## CuAu-I ordered InGaAs<sub>2</sub> [P-4m2], V<sub>As</sub>–Zn<sub>Ga</sub>, In and Ga in alternate (001) planes (the real alloy is mostly random), charge +2, atom: As with 1 Zn at 2.40 Å, 1 Ga at 2.45 Å and 2 In at 2.61 to 2.64 Å, 2.4 Å from the defect
r2SCAN results
Bader charge of As (ground state): -0.71 e
change in the Bader charge of As (from the perfect crystal): -0.02 e